DFT results

Formula & Symmetry & Functional & Theoretical bandgap energy [eV] \\
\hline
CaCuP2O7 & P21/c, No. 14 & r2SCANh & 3.23 \\
Pd(IO3)2 & Pbca, No. 61 & r2SCANh & 2.46 \\